Calculations on Ag on Ga's site in zinc-blende GaAs (F-43m) (charge -1, spin 1/2, about C1 symmetry, nucleus: As with 4 Ga at 2.46 to 2.47 Å, 3.96 Å from the atom with the most spin) with DD-PBE0 on HSE06 geometries (remark: sensitive to the k-mesh; rough, as it's sensitive to the k-mesh) yield a ⁷⁵As nuclear quadrupole coupling constant of -7.74 MHz.